1. thermal ALD of TiSi on Si-terminated TiSi(210) (axes b < c < a) from Ti(N(CH3)2)4, then SiH4, then H2, doses: 10 Pa for 2 s then 100 Pa for 10 s then 100 Pa for 10 s, with 5 s purges: a mean-field microkinetic model on RPBE//rev-vdW-DF2 (worse than guessing on published processes) (remark: this model missed its lab check; growth from the precursor alone may be false; the model has no sink for the precursor's carbon, so any that stays limits growth; saturation is unsure, as dense layers rebuild the surface; no growth of TiSi; that may be false, as this functional puts deposition too far uphill) net Si atom uptake per ALD cycle at 100 °C 0.00 atoms/nm², net Ti atom uptake per ALD cycle at 100 °C 0.00 atoms/nm², net Si atom uptake per ALD cycle at 200 °C 0.00 atoms/nm², net Ti atom uptake per ALD cycle at 200 °C 0.00 atoms/nm², net Si atom uptake per ALD cycle at 300 °C 0.00 atoms/nm², net Ti atom uptake per ALD cycle at 300 °C 0.00 atoms/nm²
2. thermal ALD of TiSi2 on Si/Ti-terminated C54-TiSi2(131) (axes a < b < c) from Ti(N(CH3)2)2Cl2, then Si3H8, doses: 10 Pa for 2 s then 100 Pa for 10 s, with 5 s purges: a mean-field microkinetic model on rev-vdW-DF2 (worse than guessing on published processes) (remark: this model missed its lab check; growth from the precursor alone may be false; the model has no sink for the precursor's carbon, so any that stays limits growth; saturation is unsure, as dense layers rebuild the surface; no growth of TiSi2, with solid C favoured; that may be false, as this functional puts deposition too far uphill) net Si atom uptake per ALD cycle at 100 °C 0.00 atoms/nm², net Ti atom uptake per ALD cycle at 100 °C 0.00 atoms/nm², net Si atom uptake per ALD cycle at 200 °C 0.00 atoms/nm², net Ti atom uptake per ALD cycle at 200 °C 0.00 atoms/nm², net Si atom uptake per ALD cycle at 300 °C 0.042 atoms/nm², net Ti atom uptake per ALD cycle at 300 °C 0.021 atoms/nm²
3. thermally activated (plasma-free) ALD of Ti5Si3 on Ti5Si3(0001) exposing both Si and Ti, half-cycles in the order TiF4, Si3H8, doses: 10 Pa for 2 s then 100 Pa for 10 s, with 5 s purges: a mean-field microkinetic model on optB88-vdW//rev-vdW-DF2 (worse than guessing on published processes) (remark: this model missed its lab check; some by-products' volatility is assumed; self-limited growth, off the film's composition; the amount may depend on the film's assumed reach; the outcome rests on a by-product's vapour pressure, which is very unsure) net Si atom uptake per ALD cycle at 400 °C 26 atoms/nm², net Ti atom uptake per ALD cycle at 400 °C 13 atoms/nm²